First-principles data

Within r2SCAN+rVV10, a short-circuited WN(0001)/AlN(0001)/WN(0001) capacitor with a wurtzite film and W-terminated electrodes (film thickness 8 cation planes, NiAs-structured WN strained in-plane to match the film, atomically sharp interfaces, single-domain state) (remark: this method missed its lab check; includes any change in the interface's bonding) is found to have a change in the electron barrier on polarization switching (pointing away from the electrode minus toward it) of -0.74 eV, a change in the electron barrier on polarization switching (pointing away from the electrode minus toward it, scaled to a thick film) of -0.72 eV and an effective screening length of -0.024 Å.

a shorted capacitor of wurtzite Al0.67Sc0.33N (0001) between Pt(111) electrodes (10 cation planes thick, ordered alloy with zigzag chains of the rarer cation, fcc Pt strained to fit the film, abrupt single-domain model) was studied in RPBE on r2SCAN+rVV10 geometries (remark: the same calculation in r2SCAN+rVV10 missed its lab check; includes any change in the interface's bonding), where its change in the electron barrier on polarization switching (pointing away from the electrode minus toward it) equals -0.30 eV.

Within r2SCAN+rVV10, a short-circuited WN(0001)/Al<sub>0.67</sub>Sc<sub>0.33</sub>N(0001)/WN(0001) capacitor with a wurtzite film and W-terminated electrodes (8 cation layers thick, ordered alloy with zigzag minority-cation chains, NiAs-type WN strained to match the film, abrupt interfaces, single domain) (remark: this method missed its lab check; includes any change in the interface's bonding) is found to have a change in the electron barrier on polarization switching (pointing away from the electrode minus toward it) of -0.94 eV, a change in the electron barrier on polarization switching (pointing away from the electrode minus toward it, scaled to a thick film) of -0.88 eV and an effective screening length of -0.036 Å.

Within LDA on r2SCAN+rVV10 geometries, a shorted capacitor of tetragonal (P4mm) PbTiO3 (001) between Pd(001) electrodes (16 cation planes thick, ending in TiO2 below and PbO above, fcc Pd strained to fit the film, abrupt single-domain model, at the top electrode) (remark: the same calculation in r2SCAN+rVV10 missed its lab check; carriers spilled into the film in r2SCAN+rVV10, so barriers and fields reflect a pinned band edge, not the interface; includes any change in the interface's bonding) is found to have a change in the electron barrier on polarization switching (pointing away from the electrode minus toward it) of 0.71 eV.